First-principles data

According to r2SCAN meta-GGA, Na_Sr (9-fold site) in InAg2Sr5 (Fmmm) (1 out of 20) has a substitution energy E_sub of 0.47 eV. According to PET-OMat-S (machine-learned potential), As_P in CaSr2P2O8 (R-3m) (1 out of 8) has a substitution energy E_sub of 4.23 eV. According to DFT (PBEsol), Sr_Ag in L1₂-ordered AgPt3 (1 out of 8) has a substitution energy E_sub of -0.60 eV. At the HSE06+D3(BJ) level, Nb_Zr in ordered Zr0.5Ti0.5Se2 (P2/m) (1 out of 4) shows a substitution energy E_sub of 2.12 eV.